SevenNet-l3i5 (machine-learned potential) run on Ag₂Sb in C2/c (remark: doubtful: it relaxed to a cell whose proportions differ from the given one's by over 8%) finished: volume = 21 Å3/atom
PBEsol run on Ti₄NbCo₅ in P4/mmm finished: magnetic moment = 0.2 Bohr magnetons per atom
HSE12+SOC run on TiTeSe in Cm finished: density of states within about 0.4 eV of the Fermi energy = 0.217 states/eV per atom
PET-MAD-S 1.6 (machine-learned potential) run on Ti₆PtGa in Pm3̄ finished: heat of formation = -0.5 eV atom⁻¹
LDA run on BaAuPb₃ in I4mm, lattice parameters set to BaAuIn₃ values finished: density of states within about 0.2 eV of the Fermi energy = 0.418 states/eV per atom
MACE-MPA-0 (machine-learned potential) run on Sc₂GaAlN₄ in I4̄ finished: lowest zone-center optical phonon frequency (negative if imaginary) = 196.5 1/cm
DD-RSH-CAM run on molybdenum dinitride in P6̄m2, under an applied pressure of 4 GPa finished: calculated VBM–CBM gap = 1.2 eV
MACE-MPA-0 (machine-learned potential) run on CaYPdAg in F-43m finished: longitudinal sound speed in the polycrystalline material = 3.760 km/s, transverse elastic wave velocity in the polycrystal = 1.936 km/s, elastic Debye temperature θD = 226.5 K
r2SCAN run on Re₄S₄Te₃Se in R3m (remark: without LO-TO splitting) finished: highest phonon wavenumber at q = 0 (without LO–TO splitting) = 458 1/cm
TASK run on SrBePH in P3m1 finished: hole eff. mass (directional harmonic avg.) = 1.010 m₀
r2SCAN run on ordered AlP₀.₂₅As₀.₇₅ in Amm2, under an applied pressure of 6 GPa finished: unit-cell edge length a = 3.892 Å, lattice constant b = 7.783 Å, unit-cell parameter c = 11.00 Å, ρ = 3.624 g/cm³, avg. NN distance rNN = 2.365 Å, shortest As–neighbor distance in the first coordination shell = 2.387 Å
r2SCAN run on Rh₂SbAsSe₂ in P2₁ finished: electron effective mass m* = 0.43 m₀
PBEsol run on CdZn2STeSe in C2 finished: heat of formation = -0.6 eV atom⁻¹
r2SCAN run on TiGaAl in P4/nmm finished: volume = 16 Å3/atom
PBEsol run on In2OTe2 in I41md (remark: doubtful) finished: hole eff. mass (directional harmonic avg.) = 0.175 m₀
LDA run on SrPbO2 in Pmc21 finished: volume = 17 Å3/atom